β-Ga2O3 (space group C2/m), substitutional phosphorus on the oxygen site (P_O), threefold (two tetrahedral Ga neighbors) O site, charge -1, P relaxed off the site, no free-carrier scattering, 1e20 defects/cm³; HSE06 (partly with r2SCAN force constants) + T-matrix and Boltzmann transport (remark: the same calculation in r2SCAN missed its lab check on dopants that give free carriers); mean phonon-defect scattering rate from the mass change alone (1.5 THz) 0.017 ns⁻¹; mean phonon-defect scattering rate from the mass change alone (2 THz) 0.065 ns⁻¹; mean phonon-defect scattering rate from the mass change alone (3 THz) 0.29 ns⁻¹; mean phonon-defect scattering rate from the mass change alone (4 THz) 1.1 ns⁻¹; mean phonon-defect scattering rate from the mass change alone (6 THz) 17 ns⁻¹
complex-formation step [Mn(HO2)(H2O)5]⁺ + HO2⁻ → [Mn(HO2)2(H2O)4] + H2O in aqueous medium, ligand, in any protonation state: peroxide; LC-ωPBE-D3(BJ)/SMD//B3LYP-D4 with no outer waters (remark: the same calculation in ωB97M-V/SMD missed its lab check; the method's mean absolute error on like measurements is 8.8 log units); log10 of the binding constant at 25 °C 6.2
gas-phase reaction HfCp2Cl2 + SiF(OH)(OSiH3)2 → Hf(OSiF(OSiH3)2)Cp2Cl + HCl, second reactant: a molecular model of a silanol beside a fluoride; surface modeled: silica; PW6B95-D3(BJ)//ωB97X-D3(BJ) (remark: not checked against measurements; the saddle lies below the separated products); activation enthalpy at 298 K (from separated reactants, singlet path) -7.7 kJ/mol
dissociative attachment process e + ReO3F → F + ReO3⁻ in the gas phase; CCSD(T)//ωB97X-D3(BJ) (remark: not checked against measurements; some of this molecule's thresholds have a large triples correction); thermochemical threshold energy at 0 K 1.89 eV
MoCl3 on the (111) surface of molybdenum; r2SCAN+rVV10//rev-vdW-DF2 (remark: the same calculation in rev-vdW-DF2 missed its lab check on binding energies; some starts fell apart, so it may be short-lived); harmonic free energy of adsorption at 10 Pa (200 °C) -5.84 eV; harmonic free energy of adsorption at 10 Pa (300 °C) -5.55 eV; harmonic free energy of adsorption at 10 Pa (400 °C) -5.26 eV
gas-phase reaction RhCp(CO)(PH3) → RhCp(CO) + PH3; a collision-limit estimate on ωB97M(2)//PBE0-D3(BJ) (remark: not checked against measurements; a ground state's spin is unsure); log10 of an upper bound on the high-pressure rate constant in s⁻¹ (200 °C) -5.5; log10 of an upper bound on the high-pressure rate constant in s⁻¹ (300 °C) -1.4; log10 of an upper bound on the high-pressure rate constant in s⁻¹ (400 °C) 1.5
hexagonal intermetallic LaIr5 (space group P6/mmm), r2SCAN structure; HSE06 + Boltzmann transport with a constant mean free path (remark: the same calculation in r2SCAN missed its lab check); ordinary weak-field Hall coefficient at 295 K (negative if electron-like) (field along a) 0.762 ×10⁻¹⁰ m³/C; ordinary weak-field Hall coefficient at 295 K (negative if electron-like) (field along c) 1.38 ×10⁻¹⁰ m³/C; ordinary weak-field Hall coefficient at 295 K (negative if electron-like) (averaged over directions) 0.967 ×10⁻¹⁰ m³/C
melt-quenched amorphous InGaZnO4 (quench rate 3 K/ps), O atom (bonded to 1 In, 1 Ga and 1 Zn; 3.31 Å from the defect) at an O vacancy (charge 0; the missing O was bonded to 2 In, 1 Ga and 1 Zn; nearest metals Zn at 1.5 Å, In at 1.9 Å, Ga at 2.1 Å, In at 3.0 Å and Ga at 3.6 Å); DFT (r2SCAN) (remark: such values missed their lab check; a learned potential made the glass; includes a lasting rearrangement of the glass); quadrupole coupling C_Q of ¹⁷O 4.50 MHz; field-gradient asymmetry η 0.19
freestanding anatase (I41/amd) TiO2 (100) slab with 8 cation layers, 2×1 cell, with 4 H2O taken up on each face per 72 Å² cell; PBEsol on r2SCAN+rVV10 geometries (remark: not checked against measurements; these methods wrongly put other TiO2 phases below rutile); energy relative to the bulk rutile (P42/mnm) phase and free H2O at 0 K -102.4 meV per cation; energy of the crystal that it was cut from relative to the bulk rutile (P42/mnm) phase -63.4 meV per cation
the reaction CH3CCH* → CH3CC* + H* on Si-terminated MnP-type RhSi(011) (axes b < a < c); harmonic transition-state theory on r2SCAN+rVV10//rev-vdW-DF2 (remark: the same calculation in rev-vdW-DF2 missed its lab check on barriers); log10 of the forward rate constant in s⁻¹ (200 °C) 1.9; log10 of the forward rate constant in s⁻¹ (300 °C) 3.9; log10 of the forward rate constant in s⁻¹ (400 °C) 5.3; log10 of the backward rate constant in s⁻¹ (300 °C, per site at unit coverages) 7.8; log10 of the reaction probability per collision from the gas (300 °C) 0.0
single-silanol-terminated (101) surface of α-cristobalite SiO2 with a hydroxyl density of 4.9 nm⁻², etch step (*O)3Si(NH2) + HF(g) + H2O(g) → (*O)2SiF(NH2) + *OH + H2O(g) (HF breaking the Si-O back bond, with H2O as the proton's relay), 1.63 nm² cell; HSE06-D3(BJ)//r2SCAN+rVV10 with a CCSD(T) cluster correction (remark: not checked against measurements; a better way to the gas may need less); desorption energy of the gaseous product 0.48 eV
non-crystalline In-Ga oxide of metal composition In:Ga = 1:1, O atom (bonded to 3 Ga at 1.90 to 1.96 Å), defect-free, quenched sample 2; DFT (r2SCAN) (remark: such values missed their lab check; a learned potential made the glass); quadrupole coupling C_Q of ¹⁷O 4.33 MHz; field-gradient asymmetry η 0.35
Si(111) with one F on each top Si atom, etch step (*Si)3Si• + HBr(g) → (*Si)3SiBr + H(g) (the dangling bond taking Br from HBr), 1.15 nm² cell; r2SCAN+rVV10; Si-Br distance at the transition state (a bond that the reaction forms) 2.31 Å; Br-H distance at the transition state (a bond that the reaction breaks) 1.97 Å; lower bound on the transition state's imaginary frequency 327 cm-1
cubic intermetallic NiAl (space group Pm-3m), vacancy-mediated migration of gold, on Al's site, paired with a vacancy of Al, rich limits set by the pure elements or spontaneous vacancies, ignoring other compounds; PBEsol on r2SCAN geometries (remark: the same calculation in r2SCAN missed its lab check; diffusion in real samples may be far faster); activation energy of diffusion with equilibrium vacancies (Ni-rich) 3.23 eV; activation energy of diffusion with equilibrium vacancies (Al-rich) 4.34 eV
fcc Ni, yttrium on a lattice site (Y_Ni); RPBE (remark: this method missed its lab check); isotropic principal value of the elastic dipole (positive if it expands the crystal) 16.1 eV
4H-SiC, nitrogen–vacancy defect pair (N_C–Vac_Si), 4H polytype, charge -1, spin 1, on the hexagonal site of C and the quasi-cubic site of Si, about Cs symmetry, nucleus: C with 4 Si at 1.87 to 1.90 Å, 2.95 Å from the atom with the most spin, mean of 2 alike; DD-PBE0 on HSE06 geometries; isotropic ¹³C hyperfine coupling a 5.92 MHz; axial ¹³C hyperfine coupling b (A∥ = a + 2b) 2.74 MHz; net spin on the atom (in its Voronoi cell) 0.046 electrons